Computed values

Q: What does r2SCAN+rVV10 give for tetragonal SnO2(110) deposited on SiC(110) [F-43m]?
A: The work of separation is 1.81 J/m², the shortest distance across is 1.68 Å and the interface dipole is 0.891 eV.

Task: estimate the r2SCAN+rVV10 result for hexagonal CdS(10-10) deposited on tetragonal MgF2(110).
Answer: work of separation 0.871 J/m², shortest distance across 2.29 Å and interface dipole -0.382 eV

Task: estimate the HSE06 with spin–orbit coupling result for GaAs0.0625Sb0.9375/In0.125Al0.875As0.5Sb0.5 on InP(001).
Answer: electron barrier from the first layer into the second 0.0419 eV, hole barrier from the first layer into the second 0.781 eV, calculated first layer's gap 0.688 eV and calculated second layer's gap 1.51 eV

Task: estimate the HSE06 with spin–orbit coupling result for Si1−xGex (x = 0.84375)/Si1−xGex (x = 0.46875) on a (001) Si0.25Ge0.75 substrate.
Answer: electron barrier from the first layer into the second -0.361 eV, hole barrier from the first layer into the second 0.269 eV, calculated first layer's gap 0.899 eV and calculated second layer's gap 0.807 eV

Task: estimate the r2SCAN+rVV10 result for delafossite PtCoO2(0001) deposited on tetragonal W5Si3(110).
Answer: work of separation 6.65 J/m², shortest distance across 2.45 Å and contact potential 0.673 eV

Task: estimate the r²SCAN result for GeMg2S4 (space group Pnma).
Answer: shear modulus 32 GPa and Young's modulus 81 GPa

Task: estimate the r2SCAN+rVV10 with HSE06 band edges result for cubic CaF2(110) grown on hexagonal AlN(11-20).
Answer: valence offset (film less substrate) -4.18 eV and conduction offset (film less substrate) -0.335 eV

Task: estimate the r2SCAN+rVV10 result for hexagonal NbSe2(0001) deposited on fluorite-type NiSi2(111).
Answer: work of separation 0.829 J/m², shortest distance across 2.41 Å and contact potential 1.04 eV